DFT results

formula, symmetry, system, method, result, observed
PtCo4, I4/m, -, PBEsol, theoretical density 12.53 g/cm3; average nearest-neighbor distance ⟨dNN⟩ 2.447 Å; lattice parameter along the a axis 5.652 Å; lattice constant c 3.576 Å; average distance from the Pt site to its 12 nearest neighbors 2.545 Å, -
Li3CuI4, No. 38, -, HSE06, theoretical density 3.905 g/cm3; average nearest-neighbor distance ⟨dNN⟩ 2.701 Å; lattice parameter along the a axis 4.450 Å; b lattice parameter 8.939 Å; lattice constant c 12.66 Å; average distance from the Cu site to its 4 nearest neighbors 2.671 Å, -
HfAuGa, No. 189, -, r2SCAN, theoretical density 13.65 g/cm3; average nearest-neighbor distance ⟨dNN⟩ 2.733 Å; lattice parameter along the a axis 7.471 Å; lattice constant c 3.362 Å; average distance from the Au site to its 9 nearest neighbors 2.795 Å, -
SiGe2C, No. 156, -, r2SCAN+rVV10, theoretical density 4.330 g/cm3; average nearest-neighbor distance ⟨dNN⟩ 2.141 Å; lattice parameter along the a axis 3.708 Å; lattice constant c 11.94 Å; average distance from the Si site to its 4 nearest neighbors 2.319 Å, -
CoNiV2As4, No. 164, -, r2SCAN, theoretical density 7.414 g/cm3; average nearest-neighbor distance ⟨dNN⟩ 2.404 Å; lattice parameter along the a axis 3.437 Å; lattice constant c 11.37 Å; average distance from the As site to its 6 nearest neighbors 2.443 Å, -
YSe, No. 216, -, r2SCAN, theoretical density 4.305 g/cm3; average nearest-neighbor distance ⟨dNN⟩ 2.760 Å; lattice parameter along the a axis 6.374 Å; shortest distance between yttrium and a neighbouring atom 2.760 Å, -
Ni2W2Si3Ge, No. 99, -, r2SCAN, theoretical density 10.28 g/cm3; average nearest-neighbor distance ⟨dNN⟩ 2.529 Å; lattice parameter along the a axis 3.042 Å; lattice constant c 11.20 Å; average distance from the W site to its 14 nearest neighbors 2.782 Å, -
B3N2As, No. 42, -, r2SCAN+D3(BJ), theoretical density 3.104 g/cm3; average nearest-neighbor distance ⟨dNN⟩ 1.521 Å; lattice parameter along the a axis 2.738 Å; b lattice parameter 7.164 Å; lattice constant c 14.77 Å; average distance from the As site to its 3 nearest neighbors 1.874 Å, -
inverse perovskite Ca3SnO, -, under biaxial strain of -0.75% in the (110) plane, r2SCAN, theoretical density 3.811 g/cm3; average nearest-neighbor distance ⟨dNN⟩ 2.599 Å; distance from oxygen to the closest atom in its first coordination shell 2.395 Å; d_max from O to its first coordination shell 2.408 Å; ε⊥ (normal to the (110) plane) 0.290 %, -
Cr3Co4, No. 139, -, r2SCAN, theoretical density 8.211 g/cm3; average nearest-neighbor distance ⟨dNN⟩ 2.424 Å; lattice parameter along the a axis 2.838 Å; lattice constant c 19.67 Å; average distance from the Co site to its 14 nearest neighbors 2.614 Å, -
Nb5Se4, No. 87, -, r2SCAN, theoretical density 7.602 g/cm3; average nearest-neighbor distance ⟨dNN⟩ 2.640 Å; lattice parameter along the a axis 9.937 Å; lattice constant c 3.453 Å; mean radius of the first coordination shell around the niobium site 2.839 Å, "a = 9.868, c = 3.447 Å (Ti5Te4 type, single crystal, single-crystal X-ray diffraction)"
Ti6NiAl, Pm-3, -, r2SCAN, theoretical density 4.931 g/cm3; average nearest-neighbor distance ⟨dNN⟩ 2.510 Å; lattice parameter along the a axis 5.008 Å; average distance from the Ti site to its 14 nearest neighbors 2.910 Å, -